Calculated properties

DFT-PBEsol predicts that a single Cu adatom on one layer of pseudomorphic Ni on Cu(111) (remark: the added element's arrangement is assumed) has a distance to the nearest Ni atom (at its lowest site) of 2.33 Å, a height above the clean surface's outermost atom (at its lowest site) of 1.76 Å, a Bader charge (at its lowest site) of 0.10 e, a magnitude of its Hirshfeld spin moment (at its lowest site) of 0.03 μB and an energy in the hcp hollow less that in the fcc hollow of 0.002 eV.